Simulation summary

Calculations on Li2TeF6 (space group P-31m) (P-31m order with 33% unlike pairs) with GGA-PBEsol yield an energy relative to the P-31m order with 67% unlike pairs of 442.7 meV/atom. With HSE06+D3(BJ), we obtain for HfTi2Se6 (space group P-31m) (P-31m order with 33% unlike pairs) (remark: doubtful: it includes the strain energy of another functional's geometry) an energy relative to the P-31m order with 67% unlike pairs of 1.772 meV/atom. Calculations on trigonal Pd₂AuTe₆ (space group P-31c, No. 163) with r²SCAN+SOC (remark: doubtful: it includes the strain energy of another functional's geometry) yield an energy relative to the P-31m order with 67% unlike pairs of 3.022 meV/atom. With r²SCAN, we obtain for trigonal Li₂WF₆ (space group P-31m, No. 162) (ordered P-31m structure with 33% unlike-atom pairs) an energy relative to the P-31m order with 67% unlike pairs of 505.2 meV/atom. Calculations on trigonal Zr₂TiS₆ (space group P-31m, No. 162) (ordered P-31m structure with 33% unlike-atom pairs) with vdW-DF3-opt1 (remark: doubtful: it includes the strain energy of another functional's geometry) yield an energy relative to the P-31m order with 67% unlike pairs of 3.345 meV/atom. With optB88-vdW, we obtain for Pt2PdSe6 (space group P-31m) (P-31m order with 33% unlike pairs) (remark: doubtful: it includes the strain energy of another functional's geometry) an energy relative to the P-31m order with 67% unlike pairs of 2.570 meV/atom. With MS-PBEl, we obtain for trigonal Hf₂NbTe₆ (space group P-31m, No. 162) (ordered P-31m structure with 33% unlike-atom pairs) (remark: doubtful: it includes the strain energy of another functional's geometry) an energy relative to the P-31m order with 67% unlike pairs of -4.182 meV/atom. With MN15, we obtain for TiSn2O6 (space group P312) (remark: doubtful: it includes the strain energy of another functional's geometry) an energy relative to the P-31m order with 67% unlike pairs of -53.87 meV/atom. Calculations on Mn2GeBr6 (space group P-31c) with HSE (remark: doubtful: it includes the strain energy of another functional's geometry) yield an energy relative to the P-31m order with 67% unlike pairs of -1.066 meV/atom. With r²SCAN, we obtain for HfTi2Te6 (space group P-31c) (remark: doubtful: it includes the strain energy of another functional's geometry) an energy relative to the P-31m order with 67% unlike pairs of -0.252 meV/atom. Calculations on Ca2PbCl6 (space group P-31m) (P-31m order with 33% unlike pairs) with r²SCAN+D3(BJ) yield an energy relative to the P-31m order with 67% unlike pairs of 3.553 meV/atom.